First-principles data

At the r2SCAN + SOC level, electrons in BiGa2OF7 in Imm2 shows a thermopower at 600 K for a doping level of 1e+18 cm⁻³ of -754 μV/K, a thermopower at 600 K for a doping level of 1e+19 cm⁻³ of -556 μV/K, a thermopower at 600 K for a doping level of 1e+20 cm⁻³ of -359 μV/K and a thermopower at 600 K for a doping level of 1e+21 cm⁻³ of -168 μV/K.
According to r2SCAN + SOC, hole transport in monoclinic O<sub>9</sub>P<sub>2</sub>Te<sub>2</sub> in Cc has a thermopower at 600 K for a doping level of 1e+18 cm⁻³ of 744 μV/K, a thermopower at 600 K for a doping level of 1e+19 cm⁻³ of 546 μV/K, a thermopower at 600 K for a doping level of 1e+20 cm⁻³ of 349 μV/K and a thermopower at 600 K for a doping level of 1e+21 cm⁻³ of 159 μV/K.
At the HSE06 + SOC level, hole transport in monoclinic silver yttrium double molybdate (YAgMo<sub>2</sub>O<sub>8</sub>) in C2/m shows a thermopower at 600 K for a doping level of 1e+18 cm⁻³ of 734 μV/K, a thermopower at 600 K for a doping level of 1e+19 cm⁻³ of 536 μV/K, a thermopower at 600 K for a doping level of 1e+20 cm⁻³ of 338 μV/K and a thermopower at 600 K for a doping level of 1e+21 cm⁻³ of 140 μV/K.
According to HSE06 + SOC, electrons as charge carriers in delafossite AgO<sub>2</sub>Sc has a thermopower at 600 K for a doping level of 1e+18 cm⁻³ of -554 μV/K, a thermopower at 600 K for a doping level of 1e+19 cm⁻³ of -358 μV/K, a thermopower at 600 K for a doping level of 1e+20 cm⁻³ of -174 μV/K and a thermopower at 600 K for a doping level of 1e+21 cm⁻³ of -77 μV/K.
At the r2SCAN + SOC level, hole transport in perovskite potassium zinc trifluoride shows a thermopower at 600 K for a doping level of 1e+18 cm⁻³ of 778 μV/K, a thermopower at 600 K for a doping level of 1e+19 cm⁻³ of 580 μV/K, a thermopower at 600 K for a doping level of 1e+20 cm⁻³ of 381 μV/K and a thermopower at 600 K for a doping level of 1e+21 cm⁻³ of 183 μV/K.
According to r2SCAN + SOC, electrons as charge carriers in orthorhombic BLaS<sub>3</sub> in Pna2<sub>1</sub> has a thermopower at 600 K for a doping level of 1e+18 cm⁻³ of -776 μV/K, a thermopower at 600 K for a doping level of 1e+19 cm⁻³ of -578 μV/K, a thermopower at 600 K for a doping level of 1e+20 cm⁻³ of -379 μV/K and a thermopower at 600 K for a doping level of 1e+21 cm⁻³ of -180 μV/K.
According to HSE06 + SOC, electrons as charge carriers in orthorhombic ordered Mg<sub>0.5</sub>Zn<sub>0.5</sub>Te in Pmn2<sub>1</sub> has a thermopower at 600 K for a doping level of 1e+18 cm⁻³ of -414 μV/K, a thermopower at 600 K for a doping level of 1e+19 cm⁻³ of -244 μV/K, a thermopower at 600 K for a doping level of 1e+20 cm⁻³ of -127 μV/K and a thermopower at 600 K for a doping level of 1e+21 cm⁻³ of -74 μV/K.
At the r2SCAN + SOC level, hole transport in cubic ordered Hg<sub>0.75</sub>Zn<sub>0.25</sub>S in P-43m (remark: The undoped crystal's own electrons and holes change the coefficient by 10 μV/K or more up to 10¹⁹ per cm³ at 600 K and up to 10¹⁹ at 900 K, and the second set's often at heavier doping and lower temperature too. Those values, of which some even have their sign reversed, hang on the gap, and on giving electrons and holes the same relaxation time. r2SCAN usually makes a gap too narrow. HSE06 gives these bands a gap of 1.04 eV) shows a thermopower at 600 K for a doping level of 1e+18 cm⁻³ of 141 μV/K, a thermopower at 600 K for a doping level of 1e+19 cm⁻³ of 482 μV/K, a thermopower at 600 K for a doping level of 1e+20 cm⁻³ of 299 μV/K and a thermopower at 600 K for a doping level of 1e+21 cm⁻³ of 123 μV/K.
At the HSE06 + SOC level, holes in CdIn2Se4 in I-42m shows a thermopower at 600 K for a doping level of 1e+18 cm⁻³ of 601 μV/K, a thermopower at 600 K for a doping level of 1e+19 cm⁻³ of 406 μV/K, a thermopower at 600 K for a doping level of 1e+20 cm⁻³ of 230 μV/K and a thermopower at 600 K for a doping level of 1e+21 cm⁻³ of 98 μV/K.
According to r2SCAN + SOC, hole transport in tetragonal Ag<sub>2</sub>MgSe<sub>4</sub>Sn in I-42m (remark: The undoped crystal's own electrons and holes change the coefficient by 10 μV/K or more up to 10¹⁸ per cm³ at 600 K and up to 10¹⁹ at 900 K, and the second set's often at heavier doping and lower temperature too. Those values, of which some even have their sign reversed, hang on the gap, and on giving electrons and holes the same relaxation time. r2SCAN usually makes a gap too narrow. HSE06 gives these bands a gap of 0.97 eV) has a thermopower at 600 K for a doping level of 1e+18 cm⁻³ of 295 μV/K, a thermopower at 600 K for a doping level of 1e+19 cm⁻³ of 460 μV/K, a thermopower at 600 K for a doping level of 1e+20 cm⁻³ of 278 μV/K and a thermopower at 600 K for a doping level of 1e+21 cm⁻³ of 133 μV/K.
At the HSE06 + SOC level, electrons in Ba2Nb2O7 in C2/m shows a thermopower at 600 K for a doping level of 1e+18 cm⁻³ of -609 μV/K, a thermopower at 600 K for a doping level of 1e+19 cm⁻³ of -413 μV/K, a thermopower at 600 K for a doping level of 1e+20 cm⁻³ of -237 μV/K and a thermopower at 600 K for a doping level of 1e+21 cm⁻³ of -104 μV/K.
At the r2SCAN + SOC level, holes in YScO3 in Imma shows a thermopower at 600 K for a doping level of 1e+18 cm⁻³ of 635 μV/K, a thermopower at 600 K for a doping level of 1e+19 cm⁻³ of 437 μV/K, a thermopower at 600 K for a doping level of 1e+20 cm⁻³ of 246 μV/K and a thermopower at 600 K for a doping level of 1e+21 cm⁻³ of 102 μV/K.
At the r2SCAN + SOC level, hole transport in tetragonal double perovskite CaO<sub>6</sub>Sr<sub>2</sub>W shows a thermopower at 600 K for a doping level of 1e+18 cm⁻³ of 860 μV/K, a thermopower at 600 K for a doping level of 1e+19 cm⁻³ of 662 μV/K, a thermopower at 600 K for a doping level of 1e+20 cm⁻³ of 464 μV/K and a thermopower at 600 K for a doping level of 1e+21 cm⁻³ of 265 μV/K.
At the r2SCAN + SOC level, hole transport in orthorhombic BiGaSe<sub>3</sub> in Ama2 (remark: The undoped crystal's own electrons and holes change the coefficient by 10 μV/K or more up to 10¹⁸ per cm³ at 900 K, and the second set's often at heavier doping and lower temperature too. Those values hang on the gap, and on giving electrons and holes the same relaxation time. r2SCAN usually makes a gap too narrow. HSE06 gives these bands a gap of 1.48 eV) shows a thermopower at 600 K for a doping level of 1e+18 cm⁻³ of 697 μV/K, a thermopower at 600 K for a doping level of 1e+19 cm⁻³ of 499 μV/K, a thermopower at 600 K for a doping level of 1e+20 cm⁻³ of 305 μV/K and a thermopower at 600 K for a doping level of 1e+21 cm⁻³ of 126 μV/K.
According to r2SCAN + SOC, electrons in Y3Ag3TeS8 in R-3m has a thermopower at 600 K for a doping level of 1e+18 cm⁻³ of -611 μV/K, a thermopower at 600 K for a doping level of 1e+19 cm⁻³ of -413 μV/K, a thermopower at 600 K for a doping level of 1e+20 cm⁻³ of -221 μV/K and a thermopower at 600 K for a doping level of 1e+21 cm⁻³ of -57 μV/K.
According to r2SCAN + SOC, electrons in Ag2MgGeTe4 in I-42m (remark: The undoped crystal's own electrons and holes change the coefficient by 10 μV/K or more up to 10¹⁹ per cm³ at 600 K and up to 10²⁰ at 900 K, and the second set's often at heavier doping and lower temperature too. Those values hang on the gap, and on giving electrons and holes the same relaxation time. r2SCAN usually makes a gap too narrow. HSE06 gives these bands a gap of 0.60 eV) has a thermopower at 600 K for a doping level of 1e+18 cm⁻³ of -163 μV/K, a thermopower at 600 K for a doping level of 1e+19 cm⁻³ of -258 μV/K, a thermopower at 600 K for a doping level of 1e+20 cm⁻³ of -154 μV/K and a thermopower at 600 K for a doping level of 1e+21 cm⁻³ of -64 μV/K.
According to HSE06 + SOC, electrons in Cu2CdSiTe2S2 in Fmm2 has a thermopower at 600 K for a doping level of 1e+18 cm⁻³ of -445 μV/K, a thermopower at 600 K for a doping level of 1e+19 cm⁻³ of -259 μV/K and a thermopower at 600 K for a doping level of 1e+20 cm⁻³ of -112 μV/K.
At the HSE06 + SOC level, electrons as charge carriers in monoclinic O<sub>8</sub>SrV<sub>2</sub>Zr in C2/m shows a thermopower at 600 K for a doping level of 1e+18 cm⁻³ of -624 μV/K, a thermopower at 600 K for a doping level of 1e+19 cm⁻³ of -426 μV/K, a thermopower at 600 K for a doping level of 1e+20 cm⁻³ of -233 μV/K and a thermopower at 600 K for a doping level of 1e+21 cm⁻³ of -66 μV/K.
According to HSE06 + SOC, hole transport in monoclinic InSe<sub>2</sub> in C2/m has a thermopower at 600 K for a doping level of 1e+18 cm⁻³ of 611 μV/K, a thermopower at 600 K for a doping level of 1e+19 cm⁻³ of 413 μV/K, a thermopower at 600 K for a doping level of 1e+20 cm⁻³ of 221 μV/K and a thermopower at 600 K for a doping level of 1e+21 cm⁻³ of 69 μV/K.
At the HSE06 + SOC level, electrons as charge carriers in chalcopyrite Ga<sub>0.5</sub>Al<sub>0.5</sub>P shows a thermopower at 600 K for a doping level of 1e+18 cm⁻³ of -576 μV/K, a thermopower at 600 K for a doping level of 1e+19 cm⁻³ of -379 μV/K, a thermopower at 600 K for a doping level of 1e+20 cm⁻³ of -192 μV/K and a thermopower at 600 K for a doping level of 1e+21 cm⁻³ of -67 μV/K.
According to r2SCAN + SOC, electrons as charge carriers in tetragonal AgAs<sub>2</sub>Ga<sub>3</sub>Se<sub>2</sub> in P-4m2 (remark: The undoped crystal's own electrons and holes change the coefficient by 10 μV/K or more up to 10¹⁸ per cm³ at 900 K, and the second set's often at heavier doping and lower temperature too. Those values hang on the gap, and on giving electrons and holes the same relaxation time. r2SCAN usually makes a gap too narrow. HSE06 gives these bands a gap of 0.87 eV) has a thermopower at 600 K for a doping level of 1e+18 cm⁻³ of -242 μV/K and a thermopower at 600 K for a doping level of 1e+19 cm⁻³ of -102 μV/K.
According to r2SCAN + SOC, hole transport in monoclinic As<sub>4</sub>Hf<sub>3</sub>Pd<sub>4</sub> in Pm (remark: The undoped crystal's own electrons and holes change the coefficient by 10 μV/K or more up to 10²⁰ per cm³ at 300 K, up to 10²⁰ at 600 K and up to 10²¹ at 900 K, and the second set's often at heavier doping and lower temperature too. Those values, of which some even have their sign reversed, hang on the overlap, and on giving electrons and holes the same relaxation time. r2SCAN can close a real gap. HSE06 gives these bands no gap) has a thermopower at 600 K for a doping level of 1e+18 cm⁻³ of 1 μV/K, a thermopower at 600 K for a doping level of 1e+19 cm⁻³ of 2 μV/K, a thermopower at 600 K for a doping level of 1e+20 cm⁻³ of 13 μV/K and a thermopower at 600 K for a doping level of 1e+21 cm⁻³ of 44 μV/K.
According to r2SCAN + SOC, hole transport in orthorhombic PZT 20/80 (Pb<sub>5</sub>ZrTi<sub>4</sub>O<sub>15</sub>) in Cmm2 has a thermopower at 600 K for a doping level of 1e+18 cm⁻³ of 576 μV/K, a thermopower at 600 K for a doping level of 1e+19 cm⁻³ of 378 μV/K, a thermopower at 600 K for a doping level of 1e+20 cm⁻³ of 191 μV/K and a thermopower at 600 K for a doping level of 1e+21 cm⁻³ of 57 μV/K.
At the r2SCAN + SOC level, hole transport in trigonal Ag<sub>2</sub>SrTe<sub>2</sub> in P-3m1 shows a thermopower at 600 K for a doping level of 1e+18 cm⁻³ of 531 μV/K, a thermopower at 600 K for a doping level of 1e+19 cm⁻³ of 340 μV/K, a thermopower at 600 K for a doping level of 1e+20 cm⁻³ of 178 μV/K and a thermopower at 600 K for a doping level of 1e+21 cm⁻³ of 60 μV/K.
At the HSE06 + SOC level, hole transport in tetragonal K<sub>2</sub>La<sub>2</sub>O<sub>10</sub>Ti<sub>3</sub> in I4/mmm shows a thermopower at 600 K for a doping level of 1e+18 cm⁻³ of 804 μV/K, a thermopower at 600 K for a doping level of 1e+19 cm⁻³ of 606 μV/K, a thermopower at 600 K for a doping level of 1e+20 cm⁻³ of 407 μV/K and a thermopower at 600 K for a doping level of 1e+21 cm⁻³ of 210 μV/K.
At the r2SCAN + SOC level, hole transport in hexagonal As<sub>2</sub>O<sub>6</sub>Sr in P6<sub>3</sub>/mcm (remark: The holes are so heavy that they may hop rather than move in bands, which the calculation assumes) shows a thermopower at 600 K for a doping level of 1e+18 cm⁻³ of 878 μV/K, a thermopower at 600 K for a doping level of 1e+19 cm⁻³ of 680 μV/K, a thermopower at 600 K for a doping level of 1e+20 cm⁻³ of 482 μV/K and a thermopower at 600 K for a doping level of 1e+21 cm⁻³ of 284 μV/K.
At the HSE06 + SOC level, hole transport in orthorhombic cesium metazirconate (Cs<sub>2</sub>ZrO<sub>3</sub>) in Cmcm shows a thermopower at 600 K for a doping level of 1e+18 cm⁻³ of 836 μV/K, a thermopower at 600 K for a doping level of 1e+19 cm⁻³ of 638 μV/K, a thermopower at 600 K for a doping level of 1e+20 cm⁻³ of 440 μV/K and a thermopower at 600 K for a doping level of 1e+21 cm⁻³ of 246 μV/K.
According to r2SCAN + SOC, electrons as charge carriers in monoclinic Br<sub>4</sub>NbOTl in C2 (remark: The undoped crystal's own electrons and holes change the coefficient by 10 μV/K or more up to 10¹⁸ per cm³ at 900 K, and the second set's often at heavier doping and lower temperature too. Those values hang on the gap, and on giving electrons and holes the same relaxation time. r2SCAN usually makes a gap too narrow. HSE06 gives these bands a gap of 1.71 eV) has a thermopower at 600 K for a doping level of 1e+18 cm⁻³ of -645 μV/K, a thermopower at 600 K for a doping level of 1e+19 cm⁻³ of -446 μV/K, a thermopower at 600 K for a doping level of 1e+20 cm⁻³ of -248 μV/K and a thermopower at 600 K for a doping level of 1e+21 cm⁻³ of -66 μV/K.
According to hybrid DFT (HSE06), holes in TmMgGa in P-62m has a thermopower at 600 K for a doping level of 1e+18 cm⁻³ of -29 μV/K, a thermopower at 600 K for a doping level of 1e+19 cm⁻³ of -28 μV/K, a thermopower at 600 K for a doping level of 1e+20 cm⁻³ of -27 μV/K and a thermopower at 600 K for a doping level of 1e+21 cm⁻³ of 26 μV/K.
At the HSE06 + SOC level, electrons as charge carriers in cubic F<sub>6</sub>O<sub>4</sub>PbZr<sub>3</sub> in Fm-3m shows a thermopower at 600 K for a doping level of 1e+18 cm⁻³ of -712 μV/K, a thermopower at 600 K for a doping level of 1e+19 cm⁻³ of -514 μV/K, a thermopower at 600 K for a doping level of 1e+20 cm⁻³ of -316 μV/K and a thermopower at 600 K for a doping level of 1e+21 cm⁻³ of -118 μV/K.
According to HSE06 + SOC, electrons as charge carriers in monoclinic HfO<sub>8</sub>P<sub>2</sub>Sn in C2/m has a thermopower at 600 K for a doping level of 1e+18 cm⁻³ of -774 μV/K, a thermopower at 600 K for a doping level of 1e+19 cm⁻³ of -576 μV/K, a thermopower at 600 K for a doping level of 1e+20 cm⁻³ of -377 μV/K and a thermopower at 600 K for a doping level of 1e+21 cm⁻³ of -176 μV/K.
At the HSE06 + SOC level, electrons as charge carriers in monoclinic F<sub>8</sub>Ge<sub>2</sub>Zr in C2/m shows a thermopower at 600 K for a doping level of 1e+18 cm⁻³ of -754 μV/K, a thermopower at 600 K for a doping level of 1e+19 cm⁻³ of -556 μV/K, a thermopower at 600 K for a doping level of 1e+20 cm⁻³ of -357 μV/K and a thermopower at 600 K for a doping level of 1e+21 cm⁻³ of -162 μV/K.